{"formula": "pyrochlore Y2Hf2O7", "sg": "Fd-3m", "xc": "r²SCAN", "density ρ [g/cm3]": 7.56, "decomposition energy (negative if stable) [meV per atom]": 29}
{"formula": "rhombohedral Ca3Pd2", "sg": "R-3", "xc": "r²SCAN", "density ρ [g/cm3]": 4.28, "decomposition energy (negative if stable) [meV per atom]": -18, "cohesive energy of the solid [eV per atom]": 3.51, "density of states at the Fermi level [per eV per atom]": 0.37}
{"formula": "hexagonal Lu2N", "sg": "P63/mmc", "xc": "r²SCAN", "density ρ [g/cm3]": 10.77, "cohesive energy of the solid [eV per atom]": 5.68, "density of states at the Fermi level [per eV per atom]": 0.577}
{"formula": "triclinic Ca10CoCr9O40", "sg": "P1", "xc": "r²SCAN+U", "density ρ [g/cm3]": 3.16, "decomposition energy (negative if stable) [meV per atom]": 42}